{"compound": "the aqueous cleavage of the Si-H bond of Si(SiH3)F2-H (a cluster model of silicon) by HF with H3O⁺", "system": "3 further explicit waters, etchant at 1 mol/L, its parts already together, associative path", "method": "PBE0-D3(BJ)/SMD//B3LYP-D4", "remark": "this method missed its lab check", "free energy of activation ΔG_act (25 °C, max. rise from reactants or any prior minimum) [kJ/mol]": 65.0, "lg(k/s⁻¹) per bond from Eyring theory at 25 °C and c(preassociated etchant) = 1 mol/L": 1.4}
{"compound": "vacant O site in amorphous In–Si–Zn oxide (In:Si:Zn = 3:1:2)", "system": "averaged over sites", "method": "HISS", "remark": "a learned potential made the glass; not checked against measurements; in r2SCAN it would probably ionise first at most sites; a larger cell would probably lower r2SCAN's barrier at most sites", "E_m,min for one vacancy hop, q = 0 [eV]": 1.99}